ZrPd2Cu (space group Pmmn), Ti substituting for Zr, 1 in 8 by hybrid DFT (HSE06) => density of states within about 0.4 eV of the Fermi level 0.342 states/eV per atom
trigonal Sc3AgZn8 (space group P3m1, #156) by PET-OMat-S (machine-learned potential) => transverse speed of sound in a polycrystal 2.381 km/s, elastic Debye temperature 309.8 K
brownmillerite Ca2Al2O5, silver dopant on an aluminum site (4-fold site), 1 in 8 by DFT-PBEsol => substitution energy 8.9 eV
trigonal Ca3Zn2Ga(11-20) (space group P-3m1, #164), 7.7 Å film by BEEF-vdW => density of states within about 0.2 eV of the Fermi level 0.818 states/eV per atom
AlSnS2 (space group R-3m), neutral S-on-Al antisite, 28-atom cell, from the pure elements by PET-OMAD-S (machine-learned potential) => formation energy 3.8 eV
orthorhombic Sc3Ga2N5(010) (space group Immm, #71), 8.9 Å film by hybrid DFT (HSE06) => ionization energy 4.6 eV
Ni2AgSn4 (space group R-3m) by PBEsol+DMFT => largest lasting moment of a d shell in the paramagnet 0.041 μB, largest instantaneous moment of a d shell 0.949 μB, mass enhancement of the quasiparticles 1.106
hexagonal SiSn(11-20) (space group P63mc, #186), 4.2 Å film, hydrogen-capped by DFT (r2SCAN) => ionization energy 5.6 eV
tetragonal Au4In(100) (space group I4/m, #87), 6.6 Å film by TM => calculated band gap 0.0 eV
tetragonal ScIrCoB2 (space group I-4m2, #119), neutral iridium antisite on the cobalt site, 25-atom cell, from the pure elements by DFT-PBEsol => formation energy 0.2 eV
monoclinic BaSbSe2F (space group P21/c, #14), sodium dopant on a barium site, 1 in 8 by HSE06+D3(BJ) (remark: doubtful: it includes the strain energy of another functional's geometry) => substitution energy 4.8 eV
monoclinic TaNb2MoCo8 (space group Cm, #8), neutral cobalt vacancy (site 1 of 4), 36-atom cell by DFT-PBEsol => density of states within about 0.4 eV of the Fermi level 1.416 states/eV per atom, spin polarisation near the Fermi level -1.33 %, net spin moment of the cell 1.17 μB, largest spin moment on one atom 0.300 μB
naquite (FeSi), tin dopant on an iron site, 1 in 16 by DFT-PBEsol (remark: doubtful) => substitution energy 3.9 eV
orthorhombic Nb2CuSi2(100) (space group Immm, #71), 5.5 Å film by DFT (r2SCAN) => density of states within about 0.2 eV of the Fermi level 1.031 states/eV per atom
RbLi2F3 (space group Immm), (100) surface, 9.6 Å film by DFT (r2SCAN) => surface energy 0.5 J/m²
hexagonal LiO (space group P63/mmc), Mg substituting for Li (site 2 of 2), 1 in 16 by GAM => substitution energy 0.3 eV
orthorhombic Fe5CoPt4(110) (space group Pmmm, #47), 6.5 Å film by vdW-DF2 (remark: doubtful: it includes the strain energy of another functional's geometry) => surface energy 1.3 J/m²
tetragonal Fr2TaOCl5(100) (space group I4mm, #107), 3.5 Å film by SOGGA => electron affinity 3.4 eV
Hf2Au8Zn (space group Immm), (001) surface, 6.3 Å film by DFT (r2SCAN) => surface energy 1.4 J/m²
orthorhombic MoW2Ni3P3 (space group Amm2, #38) by DFT-PBEsol => density of states within about 0.4 eV of the Fermi level 0.610 states/eV per atom, energy of mixing from WNiP and MoNiP in the P-62m structure -2.302 meV/atom
tetragonal La2Pd2PAsO2 (space group P4mm, #99), tin dopant on an arsenic site, 1 in 4 by vdW-DF2 (remark: doubtful: it includes the strain energy of another functional's geometry) => substitution energy 0.1 eV
Sr2SbBr, (001) film, about 10 Å thick ({100} on the underlying cubic axes), with Bi for the outermost Sb by MS-B86bl => ionization energy 3.7 eV
monoclinic In6PSb5 (space group Cm, #8), neutral phosphorus antisite on the antimony site (site 2 of 5), 36-atom cell, from the pure elements by revTPSS (remark: doubtful: it includes the strain energy of another functional's geometry) => formation energy 0.0 eV
monoclinic CsRbNa2Cd2O4 (space group C2, #5) by DFT-PBEsol => calculated band gap 1.3 eV
tetragonal MoCr4 (space group I4/m, #87) by MS0 => density of states within about 0.2 eV of the Fermi level 0.609 states/eV per atom
SrNi2In2, film, in (001) orientation,, about 10 Å thick (on the ordered crystal's own axes), with Al for the outermost In by DFT-PBEsol => mean distance to the nearest neighbour 2.492 Å, height between the outermost atoms 8.144 Å, distance from a replaced site to the nearest atom of the rest of the film 2.332 Å
TaWReS6 (space group Cm), sheet, 3 layers by HSE06+D3(BJ) (remark: doubtful) => ionization energy 5.6 eV
tetragonal Hf2IrNi3Si4 (space group P-4m2, #115), cobalt dopant on a nickel site (8-fold site), 1 in 12 by DFT (r2SCAN) => density of states within about 0.4 eV of the Fermi level 0.298 states/eV per atom
tetragonal TiPd2Zn3(110) (space group P4mm, #99), 6.7 Å film by DFT (LDA) => density of states within about 0.2 eV of the Fermi level 0.663 states/eV per atom, largest spin moment on one atom 0.002 μB
hexagonal W2MoCrN4 (space group P-6m2, #187), neutral tungsten vacancy, 32-atom cell by DFT (r2SCAN) => mean outward shift of the defect site's first shell of neighbours -0.013 Å, largest shift of a host atom 0.116 Å
rhombohedral Y2PtTe(11-20) (space group R3m, #160), 6.2 Å film by PET-OMAD-S (machine-learned potential) => surface energy 1.0 J/m²
cubic Au4Al(001) (space group P213, #198), 10.4 Å film by N12 => work function 4.5 eV